Calculated properties

According to HSE06-D3(BJ)//r2SCAN+rVV10, the reaction Cl* + RuO4 → RuO4Cl* (bound by one of its O in the place of that Cl) on chlorinated monoclinic HfO2(-111), with 2.3 terminal Cl and 6.9 bridging Cl per nm² (1.31 nm² cell) (remark: r2SCAN+rVV10 missed its lab check on barriers; includes the strain of a crowded layer) has an energy barrier with respect to the adsorbed state of 1.29 eV and an apparent barrier (transition state vs. separated reactants) of 0.82 eV. According to transition-state theory on rev-vdW-DF2//r2SCAN+rVV10, the reaction Mo(NMe2)4 → Mo(NMe2)3* + NMe2* (Mo(NMe2)4 = tetrakis(dimethylamido)molybdenum) at a full inhibitor layer of aniline (bound by aniline → C6H6N* + ½ H2; 2.7 per nm²), less one molecule per cell, on bare W(110) (1.48 nm² cell, gas at 10 Pa) (remark: not checked against measurements; a higher saddle may lie on the way; its electronic state is in doubt; with estimated vibrations) has a log10 of the forward rate constant from the adsorbed state (s⁻¹) at 250 °C of -5.3. At the transition-state theory on optB88-vdW//r2SCAN+rVV10 level, the reaction [CH3S]* + Mo(CO)6 → [CH3S]Mo(CO)5* + CO at a full inhibitor layer of methanethiol (bound by MeSH → CH3S* + ½ H2; 6.2 per nm²) on clean TiN(100) (1.78 nm² supercell, gas pressure 10 Pa) (remark: not checked against measurements; from a constrained structure, not a true saddle; with estimated vibrations) shows a lg(r<sub>net</sub> / s⁻¹) per site, competing pathways excluded, T = 150 °C of -15.2, a lg(r<sub>net</sub> / s⁻¹) per site, competing pathways excluded, T = 250 °C of -12.7 and a lg(r<sub>net</sub> / s⁻¹) per site, competing pathways excluded, T = 350 °C of -11.0. At the r2SCAN+rVV10 level, methoxo(methyl)bis(methylcyclopentadienyl)hafnium adsorbed on α-cristobalite SiO<sub>2</sub>(101) slab terminated by single silanols at a coverage of 4.9 nm⁻² (1.63 nm² of surface per supercell) shows an adsorption-induced change in cell dipole moment, positive with the positive end outward of 0.38 e Å, a ZPE correction to the adsorption energy of 0.05 eV and an entropy change upon adsorption within the harmonic approximation, T = 250 °C, p = 1 bar of -224 J/(mol K). At the transition-state theory on optB88-vdW//r2SCAN+rVV10 level, the reaction C8H17S* + H2 → OctSH + H* at a full inhibitor layer of 1-octanethiol (bound by OctSH → C8H17S* + ½ H2; 6.1 per nm²) on clean Cu(111) (1.48 nm² supercell, gas pressure 10 Pa) (remark: r2SCAN+rVV10 missed its lab check on layers' densities and losses; a higher saddle may lie on the way) shows a lg(r<sub>net</sub> / s⁻¹) per site, competing pathways excluded, T = 150 °C of -20.7, a lg(r<sub>net</sub> / s⁻¹) per site, competing pathways excluded, T = 250 °C of -14.8, a lg(r<sub>net</sub> / s⁻¹) per site, competing pathways excluded, T = 350 °C of -10.9 and a lg(r<sub>net</sub> / s⁻¹) per site, competing pathways excluded, T = 450 °C of -8.0. According to r2SCAN+rVV10, the reaction C8H20NSi* + H2O → SiMe2(nBu)(NMe2) + OH* at a full inhibitor layer of butyl(dimethylamino)dimethylsilane (bound by SiMe2(nBu)(NMe2) → SiC8H20N* + ½ H2; 1.9 per nm²) on clean Ru(0001) (1.57 nm² of surface per supercell) has a Bader atomic charge of the C atom taking part in the reaction, at the transition state of -1.16 e, a Bader atomic charge of the N atom taking part in the reaction, at the transition state of -1.39 e, a Bader atomic charge of the O atom taking part in the reaction, at the transition state of -1.14 e and a Bader atomic charge of the H atom taking part in the reaction, at the transition state of 0.44 e.